DFT results

At the DFT-r2SCAN level, ordered Ga0.75Al0.25N (Pm) (Pm order with 42% unlike pairs) (remark: doubtful: it includes the strain energy of another functional's geometry) shows a relative energy vs. the Pm ordering with 38% heteroatomic pairs of -0.427 meV atom⁻¹.
At the rigid-ion Morse (force field) level, ordered Mg0.25Zn0.75O (Cm) (P3m1 order) shows a relative energy vs. the Pm ordering with 38% heteroatomic pairs of 0.498 meV atom⁻¹.